DFT results

1. chlorinated (1̄11) surface of monoclinic HfO₂ with terminal and bridging Cl coverages of 2.3 and 6.9 nm⁻², respectively, reaction Cl* + MoF6 → F* + MoF5Cl, 1.31 nm² cell: ωB97M-V//r2SCAN+rVV10 (remark: not checked against measurements; includes the strain of a crowded layer) reaction energy (from the separated reactants to the adsorbed products) -0.21 eV, reaction energy (from the separated reactants to the separated products) 0.19 eV, desorption energy of the gaseous product 0.40 eV